Calculated properties

MoNi<sub>2</sub>, (001) slab, about 11 Å thick, with Pt for the outermost Ni by GGA-PBEsol → calculated bandgap energy 0.0 eV
AgMnSe<sub>2</sub> (space group P-3m1) by optB88-vdW → DOS near E<sub>F</sub> (about ±0.2 eV) 0.372 states/eV per atom, average v<sub>F</sub> 3.688 10⁵ m/s, spin polarization near the Fermi level 98.16 %, maximum site-projected spin moment 4.024 Bohr magnetons